Simulation summary

ωB97X-D3(BJ) predicts that the homogeneous gas reaction NiCl₂ + SiCl₂ → Ni(SiCl₃)Cl (bond insertion) (remark: an atom bridges the metal and another atom in the product) has a Hirshfeld atomic charge q(Ni) in the product of 0.05 e and a Hirshfeld atomic charge q(Si) in the product of 0.32 e.

ωB97X-D3(BJ) predicts that the homogeneous gas reaction in which Ni(CO)₃ oxidatively adds HBr to afford NiHBr(CO)₃ has a Hirshfeld atomic charge q(Ni) in the product of -0.01 e.